Simulation summary

| Formula | System | Functional | Remark | Electronic energy of the doublet relative to the quartet [eV] |
|---|---|---|---|---|
| gaseous MoBr2(CO)⁻ | quartet, anion of: dibromo(carbonyl)molybdenum | PBE0-D3(BJ)//ωB97X-D3(BJ) | the doublet is spin-contaminated, so the true gap may differ much | 0.25 |
| gaseous TaH2Cl⁻ | quartet, anion of: chlorodihydridotantalum | ωB97M-V//ωB97X-D3(BJ) | a ground state's spin is unsure | 0.11 |
| gaseous TaEt⁺ | quartet, rearranged, cation of: ethyltantalum | ωB97M-V//ωB97X-D3(BJ) | the doublet is spin-contaminated, so the true gap may differ much | 0.19 |
| gaseous W(CO)2(N2)⁺ | quartet, cation of: dicarbonyl(dinitrogen)tungsten | PBE0-D3(BJ)//ωB97X-D3(BJ) | - | 0.11 |
| gaseous MnO2F⁻ | quartet, anion of: fluorodioxomanganese | PBE0-D3(BJ)//ωB97X-D3(BJ) | a ground state's spin is unsure | 0.44 |
| gaseous TiI | name: titanium monoiodide | ωB97M-V//ωB97X-D3(BJ) | the doublet is spin-contaminated, so the true gap may differ much | 0.38 |
| gaseous ZrCpF⁻ | quartet, anion of: (cyclopentadienyl)fluorozirconium | PBE0-D3(BJ)//ωB97X-D3(BJ) | a ground state's spin is unsure | 0.16 |
| gaseous Rh(iPr-amd)⁻ | quartet, anion of: (N,N'-diisopropylacetamidinato)rhodium | r2SCAN-D4//ωB97X-D3(BJ) | the doublet is spin-contaminated, so the true gap may differ much; a ground state's spin is unsure | 0.00 |
| gaseous ReO(NH2)⁺ | quartet, cation of: amidooxorhenium | B2GP-PLYP-D3(BJ)//ωB97X-D3(BJ) | - | 0.35 |
| gaseous Co(OMe)⁻ | quartet, anion of: methoxocobalt | r2SCAN-D4//ωB97X-D3(BJ) | the doublet is spin-contaminated, so the true gap may differ much | 0.48 |
| gaseous TaI2 | name: tantalum diiodide | r2SCAN-D4//ωB97X-D3(BJ) | the doublet is spin-contaminated, so the true gap may differ much; a ground state's spin is unsure | 0.22 |
| gaseous RuF2⁺ | quartet, cation of: ruthenium difluoride | ωB97M-V//ωB97X-D3(BJ) | the doublet is spin-contaminated, so the true gap may differ much | 0.31 |
| gaseous CoCp(PH3)⁺ | quartet, cation of: (cyclopentadienyl)(phosphine)cobalt | r2SCAN-D4//ωB97X-D3(BJ) | the doublet is spin-contaminated, so the true gap may differ much | 0.17 |
| gaseous RuMeF3⁻ | quartet, anion of: trifluoro(methyl)ruthenium | r2SCAN-D4//ωB97X-D3(BJ) | - | 0.75 |
| gaseous CoCl⁻ | quartet, anion of: cobalt monochloride | B2GP-PLYP-D3(BJ)//ωB97X-D3(BJ) | the doublet is spin-contaminated, so the true gap may differ much | 0.05 |
| gaseous TaCl2 | name: tantalum dichloride | ωB97M-V//ωB97X-D3(BJ) | the doublet is spin-contaminated, so the true gap may differ much; a ground state's spin is unsure | -0.03 |
| gaseous Rh(C5Me5)⁻ | quartet, anion of: (pentamethylcyclopentadienyl)rhodium | ωB97M-V//ωB97X-D3(BJ) | the doublet is spin-contaminated, so the true gap may differ much | 0.26 |
| gaseous TaI3⁻ | quartet, anion of: tantalum triiodide | B2GP-PLYP-D3(BJ)//ωB97X-D3(BJ) | the doublet is spin-contaminated, so the true gap may differ much | 0.44 |
| gaseous TiClBr⁻ | quartet, anion of: bromochlorotitanium | B2GP-PLYP-D3(BJ)//ωB97X-D3(BJ) | a ground state's spin is unsure; the ion may have a lower form | 0.08 |
| gaseous Re(OH)3⁻ | quartet, anion of: trihydroxorhenium | ωB97M-V//ωB97X-D3(BJ) | - | 0.18 |
| gaseous TiH | name: titanium monohydride | ωB97M-V//ωB97X-D3(BJ) | the doublet is spin-contaminated, so the true gap may differ much | 0.35 |
| gaseous Mn(CO)3 | name: tricarbonylmanganese | r2SCAN-D4//ωB97X-D3(BJ) | the doublet is spin-contaminated, so the true gap may differ much | 0.26 |
| gaseous MoCl3(OtBu)⁻ | quartet, anion of: (tert-butoxo)trichloromolybdenum | B2GP-PLYP-D3(BJ)//ωB97X-D3(BJ) | the doublet is spin-contaminated, so the true gap may differ much | 0.49 |
| gaseous WO(OH) | name: hydroxooxotungsten | B2GP-PLYP-D3(BJ)//ωB97X-D3(BJ) | the doublet is spin-contaminated, so the true gap may differ much | 0.37 |